First-principles data

| crystal | symmetry | theory | volume [Å³ per atom] |
|---|---|---|---|
| CsHgZn3As3 | Pmm2 | DFT (PBEsol) | 24 |
| ZrTaSeTe3 | P3m1 | rev-vdW-DF2 | 28 |
| Bi2S2Te | I4/mmm | DFT (PBEsol) | 27 |
| lutetium bismuth vanadium oxide LuBiV2O8 | I-4 | PET-OMat-S (machine-learned potential) | 12 |